Computed values

With transition-state theory on r²SCAN+rVV10 (no better than guessing on published processes), we obtain for the initial uptake of dicarbonyl(cyclopentadienyl)(ethyl)ruthenium after the inhibitor aniline (100 Pa; a full layer wherever it stays) on clean (0001) surface of ruthenium in comparison with amorphous SiO₂ bearing 4.1 OH per square nanometer (gas-phase precursor at a pressure of 10 Pa) (remark: this method missed its lab check on sticking probabilities; first steps on ideal surfaces, not a film's selectivity; one patch of a glass that a learned potential made; the slab has a lower form; this approach missed its lab check on selectivity; uptake on Ru(0001) may be too high; uptake on SiO2 is rough) an orders of magnitude by which uptake on Ru(0001) is faster than on SiO₂ at 150 °C of 6.3, an orders of magnitude by which uptake on Ru(0001) is faster than on SiO₂ at 250 °C of 6.1 and an orders of magnitude by which uptake on Ru(0001) is faster than on SiO₂ at 350 °C of 5.9.